DFT results

Hf2ON2 (P1, No. 1) was studied in HSE, where its net moment equals 0.00 μB/atom. MgHf5N6 (C2/m) was studied in r²SCAN, where its net moment equals 0.00 μB/atom. LaPtAu2 (C2/c, No. 15) was studied in r²SCAN, where its net moment equals 0.00 μB/atom. Within r²SCAN, Mn5ZnGa4 (P4/mmm, No. 123) (remark: the magnetic order is undecided) is found to have a net moment of 0.34 μB/atom. Within r²SCAN, Mn2AlB4 (Immm) is found to have a net moment of 0.00 μB/atom. Within r²SCAN, KAu3Ge2 (Cmcm, No. 63) is found to have a net moment of 0.00 μB/atom. PaHfCo2 (P21/m, No. 11) was studied in r²SCAN, where its net moment equals 0.00 μB/atom. In experiments on Co2MnSi (Fm-3m), the saturation moment per atom is 1.27 μB (full-Heusler, bulk). Within r²SCAN, Heusler Co2MnSi (Fm-3m, No. 225) is found to have a net moment of 1.25 μB/atom. 1T-zirconium(IV) selenide (P-3m1, No. 164) was studied in optB86b-vdW, where its net moment equals 0.00 μB/atom. Within r2SCAN+rVV10, CaSbO2Cl (Cmcm, No. 63) is found to have a net moment of 0.00 μB/atom. CaZrAs2 (I41/amd, No. 141) was studied in r²SCAN, where its net moment equals 0.00 μB/atom. In5Sb3S3 (Pmm2, No. 25) was studied in r2SCAN+rVV10, where its net moment equals 0.00 μB/atom. Within r²SCAN, YCoC2 (Amm2, No. 38) is found to have a net moment of 0.00 μB/atom. BaTm2NiO5 (Pnma, No. 62) was studied in r²SCAN (remark: 4f moments left out), where its net moment equals 0.00 μB/atom. γ-trisilicon tetranitride was studied in HSE, where its net moment equals 0.00 μB/atom. Sc6CdTe2 (Pnma, No. 62) was studied in GGA-PBEsol, where its net moment equals 0.00 μB/atom. CsNd3Se4 (P63/mmc) was studied in r2SCAN+rVV10 (remark: 4f moments left out), where its net moment equals 0.00 μB/atom. Within r2SCAN+rVV10, La3Ir2Zn3 (Cmcm) is found to have a net moment of 0.00 μB/atom. Within r2SCANh, Ge(SeO3)2 (P21/c, No. 14) is found to have a net moment of 0.00 μB/atom. Within r²SCAN, Na2PdO2 (Immm, No. 71) is found to have a net moment of 0.00 μB/atom. Mg4HgS5 (Cmc21, No. 36) was studied in r2SCANh, where its net moment equals 0.00 μB/atom. Y3Au7Si4 (Immm) was studied in r²SCAN, where its net moment equals 0.00 μB/atom. iron titanium trioxide (FeTiO3) (Cc, No. 9) was studied in r2SCAN+U, where its net moment equals 0.00 μB/atom. Within HSE06+D3, Bi2Sb2Te3Se3 (R3m, No. 160) is found to have a net moment of 0.00 μB/atom.